According to PBE, GaZn2Pd5Co2 [C2/m] has a maximum atom-resolved spin moment of 1.740 μB. At the PBEsol level, beta1-Ni3Si (+1% biaxial strain parallel to (001)) (remark: without LO-TO splitting) shows a highest Γ-point phonon frequency of 335 cm^-1.